compound, symmetry, system, method, remark, result
rock-salt CdTe, Fm-3m, -, PBE+D3(BJ), -, mean density of states in a window of roughly ±0.2 eV centred on E_F 0.448 states/eV per atom; average Fermi velocity 5.535 10⁵ m/s
Li2 Pd1, P6/mmm, -, r2SCAN, -, mean density of states in a window of roughly ±0.2 eV centred on E_F 0.226 states/eV per atom; average Fermi velocity 8.976 10⁵ m/s
V2CSi, R-3m, "+2.25% biaxial strain in the (0001) plane, other dimensions held", PBEsol, "doubtful: the average over energy may be far from the value at the Fermi level itself, and can even change the other way", mean density of states in a window of roughly ±0.2 eV centred on E_F 1.017 states/eV per atom
AgIn, P4/mmm, started as Cmmm, PBEsol, -, mean density of states in a window of roughly ±0.2 eV centred on E_F 0.340 states/eV per atom; average Fermi velocity 12.74 10⁵ m/s; total energy with respect to the P4/mmm structure -0.03 meV atom⁻¹